Simulation summary

formula & system & theory & minimum molecule–sheet distance d(F_mol–H_sheet) [Å] & F-H bond length in the molecule [Å] & aperture expansion (mean in-plane nearest-neighbor displacement away from the guest) [Å] & displacement of the most displaced sheet atom [Å] & sheet distortion energy ΔE_dist [eV] & total spin moment M_s [Bohr magnetons] \\
\hline
individual HF molecule on an unsupported, one-atom-thick h-BN membrane perforated by removing one six-atom ring, with each of the 6 rim atoms bonded to one hydrogen atom & at the penetration transition state & r²SCAN+rVV10 & 1.92 & 0.964 & 0.14 & 1.29 & 0.51 & 0.00 \\